- Ba3Au3Ag2 (space group Cmcm): DFT-LDA near-Fermi-level density of states (DOS, window half-width ≈ 0.4 eV) 0.452 states/eV per atom
- tetragonal In2LaMg6 (space group P4/mmm), gallium-on-indium substitution, 1 in 8: BLYP near-Fermi-level density of states (DOS, window half-width ≈ 0.4 eV) 0.471 states/eV per atom
- monoclinic W7TaAs8 (space group Cm): vdW-DF2 near-Fermi-level density of states (DOS, window half-width ≈ 0.4 eV) 0.489 states/eV per atom
- orthorhombic AlGa3Au4La2 (space group C222), palladium-on-gold substitution (site 2 of 3), 1 in 12: vdW-DF-cx near-Fermi-level density of states (DOS, window half-width ≈ 0.4 eV) 0.526 states/eV per atom
- orthorhombic BiCu3Se4 (space group Pmn21): DFT-LDA near-Fermi-level density of states (DOS, window half-width ≈ 0.4 eV) 0.626 states/eV per atom
- trigonal Mo2Ta (space group P-3m1), rhenium-on-molybdenum substitution (next to 2 Mo and 6 Ta), 1 in 24: DFT (r2SCAN) near-Fermi-level density of states (DOS, window half-width ≈ 0.4 eV) 0.513 states/eV per atom
- rhombohedral MoW2Si5C8 (space group R3m), nitrogen-on-carbon substitution (site 7 of 8), 12.5% N: DFT (r2SCAN) near-Fermi-level density of states (DOS, window half-width ≈ 0.4 eV) 0.370 states/eV per atom
- CaYSe2 (space group P4/mmm), S substituting for Se (next to 4 Ca and 2 Y), 5% S: DFT-LDA near-Fermi-level density of states (DOS, window half-width ≈ 0.4 eV) 0.308 states/eV per atom
- tetragonal ZnLa2Ca (space group P4/mmm): optPBE-vdW near-Fermi-level density of states (DOS, window half-width ≈ 0.4 eV) 1.328 states/eV per atom
- ZrPdIn2 (space group P4/mmm), neutral Zr-on-Pd antisite, 32-atom cell: SCAN+rVV10 near-Fermi-level density of states (DOS, window half-width ≈ 0.4 eV) 0.455 states/eV per atom
- Hf2Zr3N5 (space group I4/mmm), neutral Hf vacancy, 50-atom cell: hybrid DFT (HSE06) near-Fermi-level density of states (DOS, window half-width ≈ 0.4 eV) 0.223 states/eV per atom
- tetragonal In6Ni (space group P4/mmm), cadmium-on-indium substitution (site 3 of 3), 1 in 24: DFT (PBEsol) near-Fermi-level density of states (DOS, window half-width ≈ 0.4 eV) 0.488 states/eV per atom